PBE run on Ni9Se6S2 (Fm-3m) finished: net magnetization = 0.00 μ_B/atom